Simulation summary

Calculations on the (110) surface of M-type GdTaO4 (C2/c) (4.8 Å film) with r²SCAN yield a calculated energy gap of 4.08 eV.
Calculations on the (100) facet of HfO$_2$ (Pbcn) (thickness t = 9.8 Å) with HSE06 yield a surface energy of 1.92 J/m^2.
Calculations on O substituting for Cl (3-fold site) in Na2Mn3Cl8 (R-3m) (1 in 16) with LDA+U yield a net μ$_{spin}$ per cell of 29 Bohr magnetons and a largest on-site spin moment of 4.563 Bohr magnetons.
Calculations on Tl2ZrBr6 (R-3) with HLE17 yield a calculated largest spacing between adjacent energy levels near the Fermi level of 2.770 eV and a calculated highest occupied to lowest unoccupied eigenvalue gap of 2.770 eV.
With r²SCAN, we obtain for a neutral oxygen vacancy (VO) in Ra$_2$MgMoO$_6$ (Fm$\bar{3}$m) (supercell size: 30 atoms) a calculated largest spacing between adjacent energy levels near the Fermi level of 1.972 eV and a calculated highest occupied to lowest unoccupied eigenvalue gap of 0.000 eV.
With LDA, we obtain for antimony substituting for calcium (SbCa) in cubic pyrochlore Ca$_2$Ta$_2$O$_7$ (1 of 8 replaced) a calculated largest spacing between adjacent energy levels near the Fermi level of 1.922 eV and a calculated highest occupied to lowest unoccupied eigenvalue gap of 0.000 eV.
Calculations on a sheet of LiH$_2$N (C2/c) (2 ML) with r²SCAN+D3(BJ) yield an effective mass of electrons of 0.60 m_0.
With GAM, we obtain for Mg2FeRh4Ge (P4/mmm) a D(E) averaged from about 0.4 eV below to about 0.4 eV above E$_F$ of 0.307 states/eV per atom, a spin polarization near the Fermi level of -18.64 % and a largest on-site spin moment of 3.404 Bohr magnetons.
Calculations on the (100) facet of ordered Mg$_{0.4}$Cd$_{0.6}$Se$_{0.4}$Te$_{0.6}$ (I$\bar{4}$m2) (thickness t = 8.9 Å) with HSE06 yield a calculated smallest valence-to-conduction band gap at the same k-point of 2.396 eV.
With GGA-PBEsol, we obtain for ordered Ba$_{0.5}$Ca$_{0.5}$TiO$_3$ (P4mm) a volume of 12.0 Å³ per atom.
Calculations on a neutral palladium vacancy (VPd) in Ba$_8$Pt$_3$Pd$_2$ (C2/m) (26-atom supercell, referenced to the pure elements) with GGA-PBEsol yield an E$_f$ of 0.49 eV.
Calculations on the (010) facet of BaVS$_3$ (Cmc2$_1$) (thickness t = 17.1 Å) with GGA-PBEsol yield a D(E) averaged from about 0.2 eV below to about 0.2 eV above E$_F$ of 0.612 states/eV per atom, a spin polarization near the Fermi level of 71.35 % and a largest on-site spin moment of 0.643 Bohr magnetons.
Calculations on Ti$_2$IrGe$_2$ (P4/mnc) with PET-MAD-S 1.6 (machine-learned potential) yield a formation energy from the elements of -0.68 eV per atom.
Calculations on silver substituting for indium (AgIn) in Ca$_2$Zn$_3$In (Cm) (1 of 4 replaced) with HSE06 yield a substitutional energy of 0.49 eV.
Calculations on Sr3Co2O4Cl2 (I4/mmm) with GGA-PBEsol yield a D(E) averaged from about 0.4 eV below to about 0.4 eV above E$_F$ of 0.546 states/eV per atom, a spin polarization near the Fermi level of -76.08 %, a polycrystalline shear modulus in the Voigt-Reuss-Hill approximation of 39.58 GPa, an E$_{Hill}$ of 99.83 GPa, a C$_{11}$ of 150.2 GPa and a C$_{12}$ of 100.8 GPa.
With LDA, we obtain for the (100) surface of TiGeO4 (I-4m2) (7.4 Å film) (remark: doubtful: it includes the strain energy of another functional's geometry) a surface energy of 1.02 J/m^2.
Calculations on the (11-20) surface of B5PAs3Sb (R3m) (3.4 Å film) with r²SCAN+D3(BJ)-ATM yield a conduction band minimum below the vacuum level of 4.11 eV.
Calculations on W substituting for In in rock-salt InP (Fm-3m) (12.5% W) with SOGGA yield a D(E) averaged from about 0.4 eV below to about 0.4 eV above E$_F$ of 0.466 states/eV per atom.
Calculations on ordered Ru$_8$Si$_{0.5}$Ge$_{0.5}$ (C2/m) with r²SCAN yield a formation energy from the elements of 0.04 eV per atom.
With HSE06, we obtain for neutral antisite aluminum on the germanium sublattice (AlGe) in Co$_2$AlGe (Fm$\bar{3}$m) (32-atom supercell, referenced to the pure elements) (remark: doubtful: it includes the strain energy of another functional's geometry) an E$_f$ of -0.87 eV.
With LDA, we obtain for the (101) facet of rutile-type SiO$_2$ (thickness t = 9.0 Å) a conduction band minimum below the vacuum level of 4.20 eV. As measured, SiO2 (phase not stated) has an electron affinity of 0.9 eV.
With optPBE-vdW, we obtain for a (11-20) film of KIrF$_6$ (thickness ≈ 8 Å, indices referred to the ordered cell, Br substituted for the outermost F) a conduction band minimum below the vacuum level of 5.78 eV.
With r²SCAN, we obtain for the (100) facet of Ba$_4$Ag$_2$O (P2$_1$/m) (thickness t = 14.6 Å) an average distance from each atom to its closest neighbor of 2.730 Å, a slab thickness d between the centres of the outermost atoms of 14.36 Å and a shortest interatomic distance of 2.405 Å.
With r²SCAN, we obtain for Zn substituting for Li in LiNbO2 (P63/mmc) (1 in 8) a calculated largest spacing between adjacent energy levels near the Fermi level of 1.591 eV and a calculated highest occupied to lowest unoccupied eigenvalue gap of 0.000 eV.